Within GGA-PBEsol, Ga4 La2 Mg1 Ni4 Sc1 (C2/m, no. 12) is found to have a mean nearest-neighbour (NN) distance of scandium for a coordination number of 12 of 2.771 Å and a mean nearest-neighbour (NN) distance of magnesium for a coordination number of 12 of 2.773 Å.